DFT results

orthorhombic PbPd2O3 [Cmmm, No. 65], at 12 GPa | SCAN | electronic DOS in a window of about ±0.2 eV centered on the Fermi energy 0.507 states/eV per atom
tetragonal TlAlBi2 [P4/mmm, No. 123] | rSCAN (remark: doubtful: the k-mesh, or the interpolation on it, may be too coarse) | electronic DOS in a window of about ±0.2 eV centered on the Fermi energy 0.417 states/eV per atom | average electron speed at the Fermi level 6.824 10⁵ m/s
hexagonal Ni6Ge2P [P-62m, No. 189], +1% biaxial strain in the (0001) plane | WC | electronic DOS in a window of about ±0.2 eV centered on the Fermi energy 0.222 states/eV per atom
orthorhombic RuRhCo2 [Cmmm, No. 65], +1.6% biaxial strain in the (001) plane, other dimensions held | DFT-PBE | electronic DOS in a window of about ±0.2 eV centered on the Fermi energy 1.385 states/eV per atom | average electron speed at the Fermi level 3.484 10⁵ m/s | near-EF spin polarization -6.52 % | max. atomic spin moment ms 1.038 μB
Fe2IrPt3Ni2 [Pmmm] | TPSS | electronic DOS in a window of about ±0.2 eV centered on the Fermi energy 0.737 states/eV per atom | near-EF spin polarization -23.69 % | max. atomic spin moment ms 3.118 μB
monoclinic TiPtSe4 [P2/m, No. 10] | LAK (remark: doubtful) | electronic DOS in a window of about ±0.2 eV centered on the Fermi energy 0.086 states/eV per atom
orthorhombic Ti3WIrCu5 [Amm2, No. 38], at 8 GPa | DFT-PBEsol | electronic DOS in a window of about ±0.2 eV centered on the Fermi energy 0.655 states/eV per atom
B2 AuCd [Pm-3m], +2.4% biaxial strain in the (001) plane, other dimensions held | DFT-PBE | electronic DOS in a window of about ±0.2 eV centered on the Fermi energy 0.263 states/eV per atom | average electron speed at the Fermi level 14.75 10⁵ m/s | elastic strain energy 12.04 meV per atom | ⟨σ∥⟩ (tension positive) 3.956 GPa
CoTe2, two-dimensional crystal | DFT-PBE | electronic DOS in a window of about ±0.2 eV centered on the Fermi energy 0.653 states/eV per atom
orthorhombic PtAgRhAl [Pmmm, No. 47] | AM05 | electronic DOS in a window of about ±0.2 eV centered on the Fermi energy 0.772 states/eV per atom | average electron speed at the Fermi level 3.510 10⁵ m/s
cubic Pd3Rh [Pm-3m, No. 221] | PW91 | electronic DOS in a window of about ±0.2 eV centered on the Fermi energy 1.947 states/eV per atom
rhombohedral InBAsSb [R3m, No. 160], on the lattice of GaBAsSb | DFT (LDA) | electronic DOS in a window of about ±0.2 eV centered on the Fermi energy 0.338 states/eV per atom | average electron speed at the Fermi level 9.465 10⁵ m/s
Fe2SeTe, two-dimensional crystal | revPBE (remark: doubtful) | electronic DOS in a window of about ±0.2 eV centered on the Fermi energy 0.371 states/eV per atom | near-EF spin polarization -30.21 %
Pt4GeSi [P-6m2] | DFT-PBE | electronic DOS in a window of about ±0.2 eV centered on the Fermi energy 0.448 states/eV per atom
orthorhombic Sc3RuC4 [Immm, No. 71] | DFT (r2SCAN) | electronic DOS in a window of about ±0.2 eV centered on the Fermi energy 0.321 states/eV per atom
orthorhombic Fe6CoPt [Amm2, No. 38] | SCAN | electronic DOS in a window of about ±0.2 eV centered on the Fermi energy 0.337 states/eV per atom | near-EF spin polarization -15.42 % | max. atomic spin moment ms 2.924 μB
BaGa2B2 [I4/mmm] | MS2 | electronic DOS in a window of about ±0.2 eV centered on the Fermi energy 0.428 states/eV per atom
cubic TaGe [F-43m, No. 216] | RPBE | electronic DOS in a window of about ±0.2 eV centered on the Fermi energy 0.845 states/eV per atom | average electron speed at the Fermi level 3.709 10⁵ m/s | C11 93.95 GPa | C12 79.26 GPa | C44 -9.83 GPa
cubic Ba2SnRuO6 [Fm-3m, No. 225] | optB86b-vdW | electronic DOS in a window of about ±0.2 eV centered on the Fermi energy 0.469 states/eV per atom | near-EF spin polarization -89.01 % | max. atomic spin moment ms 1.421 μB
cubic Au3CdNiSe4 [P-43m, No. 215] | DFT-PBE | electronic DOS in a window of about ±0.2 eV centered on the Fermi energy 0.716 states/eV per atom | near-EF spin polarization -1.35 % | max. atomic spin moment ms 0.511 μB
trigonal TiS2 [P-3m1, No. 164], +1.2% uniaxial strain along [1-100] | DFT (LDA) | electronic DOS in a window of about ±0.2 eV centered on the Fermi energy 0.205 states/eV per atom | average electron speed at the Fermi level 3.798 10⁵ m/s | elastic strain energy 1.183 meV per atom | uniaxial stress (tension positive) 1.846 GPa
trigonal CoCuAl [P3m1, No. 156], on the lattice of CoAgAl | DFT-PBEsol | electronic DOS in a window of about ±0.2 eV centered on the Fermi energy 0.944 states/eV per atom | average electron speed at the Fermi level 2.385 10⁵ m/s | near-EF spin polarization -54.39 % | max. atomic spin moment ms 1.322 μB
rhombohedral TaZr3N4 [R-3m, No. 166] | WC | electronic DOS in a window of about ±0.2 eV centered on the Fermi energy 0.354 states/eV per atom
trigonal MoTaS2Se2 [P3m1, No. 156], on the lattice of MoReS2Se2 | PBE+D3(BJ) | electronic DOS in a window of about ±0.2 eV centered on the Fermi energy 0.455 states/eV per atom